Computed values

Within r2SCAN+rVV10, Y2TiO7 in P-1, no. 2 is found to have a largest atomic moment of 0.58 μB, a magnetisation of 0.00 T and a lead of parallel spins over the best other order of -22 meV per magnetic atom. Within r2SCAN+rVV10, Ta3Te5 in C2/m, no. 12 is found to have a largest atomic moment of 0.55 μB, a magnetisation of 0.00 T, a size of the spin polarisation at Fermi level of 0.00 % and a lead of parallel spins over the best other order of -14 meV per magnetic atom. Within r2SCAN, TaMoMn2Fe2Al2 in R-3m is found to have a largest atomic moment of 2.75 μB, a magnetisation of 0.00 T, a size of the spin polarisation at Fermi level of 0.00 % and a lead of parallel spins over the best other order of -57.8 meV per magnetic atom. ZrCu3O4 in C2/c, no. 15 was studied in r2SCAN, where its largest atomic moment equals 0.61 μB, its magnetisation equals 0.00 T and its lead of parallel spins over the best other order equals -3 meV per magnetic atom. BaC in C2/m, no. 12 was studied in r2SCAN, where its largest atomic moment equals 0.05 μB, its magnetisation equals 0.00 T and its size of the spin polarisation at Fermi level equals 0.00 %. Within r2SCAN+U+rVV10, VSeF2 in I4/mmm is found to have a largest atomic moment of 1.53 μB, a magnetisation of 0.00 T and a lead of parallel spins over the best other order of -24 meV per magnetic atom. Ni6Ba5KO18 in P-62m, no. 189 was studied in r2SCAN (remark: the magnetic order is undecided), where its largest atomic moment equals 0.07 μB, its magnetisation equals 0.03 T, its size of the spin polarisation at Fermi level equals 69 % and its lead of parallel spins over the best other order equals 2 meV per magnetic atom. Within r2SCAN+rVV10, Sc4As3 in R-3m, no. 166 is found to have a largest atomic moment of 0.13 μB, a magnetisation of 0.00 T, a size of the spin polarisation at Fermi level of 0.00 % and a lead of parallel spins over the best other order of -15 meV per magnetic atom. InAg2SbO6 in P-1, no. 2 was studied in r2SCAN+rVV10 (remark: the magnetic order is undecided), where its largest atomic moment equals 0.18 μB, its magnetisation equals 0.00 T, its size of the spin polarisation at Fermi level equals 0.00 % and its lead of parallel spins over the best other order equals -1 meV per magnetic atom. Within r2SCAN, Mo3AlO6 in P321, no. 150 is found to have a largest atomic moment of 0.38 μB, a magnetisation of 0.00 T and a size of the spin polarisation at Fermi level of 3 %. Within r2SCAN, Nb2Sr3CS4 in C2/c, no. 15 is found to have a largest atomic moment of 0.21 μB, a magnetisation of 0.00 T, a size of the spin polarisation at Fermi level of 0.00 % and a lead of parallel spins over the best other order of -5 meV per magnetic atom. Mo3InN5 in Cmcm, no. 63 was studied in r2SCAN (remark: the magnetic order is undecided), where its largest atomic moment equals 1.13 μB, its magnetisation equals 0.12 T, its size of the spin polarisation at Fermi level equals 77 % and its lead of parallel spins over the best other order equals 4 meV per magnetic atom. Hf2MnCaSe6 in C2, no. 5 was studied in r2SCAN, where its largest atomic moment equals 4.41 μB, its magnetisation equals 0.00 T and its lead of parallel spins over the best other order equals -2 meV per magnetic atom. NbTi2O5 in Pca2_1, no. 29 was studied in r2SCAN+U (remark: the magnetic order is undecided), where its largest atomic moment equals 0.63 μB, its magnetisation equals 0.00 T and its lead of parallel spins over the best other order equals 0.0 meV per magnetic atom. CaZr5C3 in P2/c was studied in r2SCAN (remark: the magnetic order is undecided), where its largest atomic moment equals 0.06 μB, its magnetisation equals 0.01 T, its size of the spin polarisation at Fermi level equals 4 % and its lead of parallel spins over the best other order equals 4 meV per magnetic atom. Be3Ni6MnSi2 in P4/mmm, no. 123 was studied in r2SCAN, where its largest atomic moment equals 3.72 μB, its magnetisation equals 0.00 T, its size of the spin polarisation at Fermi level equals 0.00 % and its lead of parallel spins over the best other order equals -52 meV per magnetic atom. Within r2SCAN, TiHg in P4/mmm is found to have a largest atomic moment of 1.00 μB, a magnetisation of 0.00 T, a size of the spin polarisation at Fermi level of 0.00 % and a lead of parallel spins over the best other order of -6 meV per magnetic atom. Within r2SCAN, Fe8Mn in I4/mmm, no. 139 is found to have a largest atomic moment of 3.56 μB, a magnetisation of 1.84 T, a size of the spin polarisation at Fermi level of 54 % and a lead of parallel spins over the best other order of -14 meV per magnetic atom. Within r2SCAN, Y3N in R-3, no. 148 is found to have a largest atomic moment of 0.17 μB, a magnetisation of 0.00 T, a size of the spin polarisation at Fermi level of 0.00 % and a lead of parallel spins over the best other order of -22 meV per magnetic atom. Within r2SCAN, GaFeN2 in P3m1, no. 156 is found to have a largest atomic moment of 3.35 μB, a magnetisation of 0.00 T and a lead of parallel spins over the best other order of -542 meV per magnetic atom. Ti4NiN3 in P6_3/mmc, no. 194 was studied in r2SCAN (remark: the magnetic order is undecided), where its largest atomic moment equals 0.16 μB, its magnetisation equals 0.03 T, its size of the spin polarisation at Fermi level equals 15 % and its lead of parallel spins over the best other order equals -0.4 meV per magnetic atom. Within r2SCAN+U, copper metasilicate in Cmcm, no. 63 is found to have a largest atomic moment of 0.72 μB, a magnetisation of 0.00 T and a lead of parallel spins over the best other order of -2 meV per magnetic atom. RuMnSr2O6 in P2/c, no. 13 was studied in HSE06 (remark: the magnetic order is undecided), where its largest atomic moment equals 2.98 μB, its magnetisation equals 0.10 T and its lead of parallel spins over the best other order equals -65 meV per magnetic atom. Within r2SCAN+U, Y3MnO6 in P2/c is found to have a largest atomic moment of 3.22 μB.